Task: estimate the r2SCAN+rVV10//rev-vdW-DF2 result for Cp adsorbed on Al/Ni-terminated NiAl(110) precovered with 12.2 Al per nm² (A = 1.64 nm²) (remark: the same calculation in rev-vdW-DF2 missed its lab check on clean surfaces).
Answer: E_form using CH4 gas and H2 gas as references 5.50 eV

Q: What does BEEF-vdW on rev-vdW-DF2 geometries give for an ordered monolayer of the thiol C8H18S (R-SH → RS* + H*, R = octyl, H* on a surface anion) on (001) face of bare monoclinic HfO2 (packing density 3.79 molecules/nm², 1 per supercell) (remark: this kind of calculation missed its lab check; such changes were mostly too negative)?
A: The work function shift ΔΦ on coating (vacuum-level step, excluding band bending) is -1.15 eV.

Q: What does r²SCAN give for an O atom (bonded to 2 Ga and 1 Zn at 1.82 to 2.06 Å) in amorphous In-Ga-Zn oxide (In:Ga:Zn = 1:3:6) (defect-free, quenched sample 3) (remark: such values missed their lab check; a learned potential made the glass)?
A: The ¹⁷O NMR quadrupolar coupling parameter C_Q is 4.59 MHz and the EFG asymmetry parameter η is 0.14.

Q: What does HSE06 give for Ge at the Al position neighboring an Al vacancy (Ge(Al)–V(Al)) in alpha-Al2O3 (+1 charge state, S = 3/2, symmetry close to C3) (remark: a state with opposed spins is lower; the ground state is unsure)?
A: The total net spin on aluminum atoms is -0.04 electrons, the total net spin on germanium atoms is 0.00 electrons and the total net spin on oxygen atoms is 3.04 electrons.

Q: What does r2SCAN+rVV10 give for TiO2 (anatase, 12 f.u.) with 2 of the Ti sites occupied by B and 1 of the O sites vacant (lowest in energy of the arrangements tried, cell shape and volume relaxed, space group P1) (remark: not checked against measurements)?
A: The ⟨B–X⟩ bond length is 1.374 Å, the CN_eff(B) is 2.9, the ⟨Ti–X⟩ bond length is 1.919 Å and the CN_eff(Ti) is 5.4.

Task: estimate the RPBE ΔSCF on r2SCAN+rVV10 geometries result for a Cl atom (bonded to Ta, and to Rh of the surface; one of 2 alike) of intact adsorbed TaCl5 on Rh(111) (clean surface) (coverage = 1.01/nm2) (remark: its lab check passed, but had no case like this).
Answer: binding energy of the Cl 2p3/2 photoemission line (zero at the Fermi level, calibrated using one measured line) 198.81 eV

Task: estimate the scalar-relativistic r2SCAN result for a single gas-phase pair of neutral Cl and Sc atoms (lowest-lying electronic state obtained).
Answer: energy gap between the two lowest electronic configurations found at 2 Å 0.17 eV

Q: What does harmonic transition-state theory on r2SCAN+rVV10//rev-vdW-DF2 give for the dissociation of adsorbed SiH2Br into adsorbed SiH2 and Br on Mo(321) (remark: the same calculation in rev-vdW-DF2 missed its lab check on barriers)?
A: The log10 of the rate constant of the forward reaction in s⁻¹ at 200 °C is 11.1, the log10 of the rate constant of the forward reaction in s⁻¹ at 300 °C is 11.4, the log10 of the rate constant of the forward reaction in s⁻¹ at 400 °C is 11.5 and the log10 of the reverse rate constant in s⁻¹ at 300 °C, per site at unit coverages is -2.3.